First-principles data

1. H-terminated Ge(100)-(2×1) (one H per dimer atom), etch step (*Ge)2(*GeH)GeF + HF(g) + NH3(g) → (*Ge)2GeF2 + *GeH2 + NH3(g) (HF breaking the Ge-Ge dimer bond, with NH3 as the proton's relay), supercell cross-section 1.28 nm²: transition-state theory on rev-vdW-DF2//r2SCAN+rVV10 (remark: r2SCAN+rVV10 missed its lab check on barriers) log10 of the rate constant in s⁻¹ for reaction from the adsorbed state at 25 °C -1.1, log10 of the rate constant in s⁻¹ for reaction from the adsorbed state at 250 °C 5.0
2. amorphous SiO₂ surface bearing 4.1 OH groups per nm², reaction O-H* + O-Si(nPr)(OMe)2* → (O)2Si(nPr)(OMe)* + MeOH (later ligand exchange; following O-H* + Si(nPr)(OMe)3 → O-Si(nPr)(OMe)2* + MeOH; the grafted Si is bonded to one O of the surface), periodic surface cell, 1.45 nm²: transition-state theory on rev-vdW-DF2//r2SCAN+rVV10 (remark: r2SCAN+rVV10 missed its lab check on barriers; one patch of a glass that a learned potential made) log k (base 10, s⁻¹), 100 °C -3.0, log k (base 10, s⁻¹), 200 °C 0.0, log k (base 10, s⁻¹), 300 °C 1.9, log k (base 10, s⁻¹), 400 °C 3.3
3. β-phase Si₃N₄(0001) at coverages of 6.0 NH₂ nm⁻² and 6.0 NH nm⁻², reaction N-GaEt2* + N2H4 → N-GaEt(NHNH2)* + C2H6 (co-reactant's ligand exchange; following N-H* + GaEt3 → N-GaEt2* + C2H6; the grafted Ga is bonded to one N and one NH2 of the surface), slab area 1.50 nm² per cell: transition-state theory on HSE06-D3(BJ)//r2SCAN+rVV10 with a CCSD(T) cluster correction (remark: r2SCAN+rVV10 missed its lab check on barriers) log10 of the rate constant (s⁻¹) for reaction from the adsorbed state at 100 °C -10.9, log10 of the rate constant (s⁻¹) for reaction from the adsorbed state at 200 °C -5.8, log10 of the rate constant (s⁻¹) for reaction from the adsorbed state at 300 °C -2.5, log10 of the rate constant (s⁻¹) for reaction from the adsorbed state at 400 °C -0.1